{"formula": "smithsonite (ZnCO3)", "sg": "R-3c", "xc": "r2SCAN+rVV10", "crystallographic density Dx [g cm⁻³]": 4.51, "energy above the convex hull of competing phases [meV per atom]": -127, "cohesive energy [eV atom⁻¹]": 5.21, "expt.": "density = 4398 kg/m³, or 4.398 g/cm³ (293 K)"}
{"formula": "SnSc4S2", "sg": "Pnma, #62", "case": "spin-restricted", "xc": "r2SCAN meta-GGA", "crystallographic density Dx [g cm⁻³]": 4.25, "cohesive energy [eV atom⁻¹]": 5.06, "DOS at EF [per eV per atom]": 0.58}